With DFT (LDA), we obtain for GeSi₃ (space group P3m1, No. 156) a lattice parameter a of 3.843 Å and a unit-cell parameter c of 6.351 Å.

With DFT-r2SCAN, we obtain for C14 YOs2 (space group P63/mmc) a lattice parameter a of 5.267 Å and a unit-cell parameter c of 8.930 Å. Measurements on it find a = 5.303, c = 8.786 Å (MgZn2 type).

With DFT-PBEsol, we obtain for A-type Sc₂O₃ a lattice parameter a of 3.362 Å, a unit-cell parameter c of 5.550 Å, a mass density of 4.215 g/cm^3, an avg. NN distance rNN of 2.097 Å and a shortest interatomic distance d_min of 2.025 Å. When Sc2O3 (cubic, Ia-3) is measured, the density is 3.864 g/cm³ (298 K).

With DFT-PBE, we obtain for Ni substituting for Pt (next to 2 Li and 10 Pt) in LiPt7 (space group Fm-3m) (1 in 28) a lattice parameter a of 7.825 Å, an average bond length at the dopant site (12 nearest neighbors) of 2.737 Å and a ΔV/V (per-atom volumes) of -0.875 %.

With DFT (LDA), we obtain for α-cristobalite SiO₂ a lattice parameter a of 4.957 Å and a unit-cell parameter c of 6.885 Å. Experimentally, SiO2 (P43212) has a = 4.97, c = 6.93 Å (low cristobalite).

With PBE+D3(BJ), we obtain for WMo3Se3S3Te2 (space group Pm) a lattice parameter a of 5.650 Å, a b of 3.283 Å and a unit-cell parameter c of 12.91 Å.

Calculations on RuCuAl4 (space group R-3m) with DFT (LDA) yield a lattice parameter a of 4.046 Å, a unit-cell parameter c of 20.12 Å, a mass density of 4.758 g/cm^3, an avg. NN distance rNN of 2.480 Å and a shortest interatomic distance d_min of 2.479 Å.

Calculations on Mn substituting for Fe in PdFe (space group R-3m) (6.25% Mn) with DFT-PBE yield a lattice parameter a of 2.724 Å, a unit-cell parameter c of 13.04 Å, an average bond length at the dopant site (12 nearest neighbors) of 2.738 Å and a ΔV/V (per-atom volumes) of 0.330 %.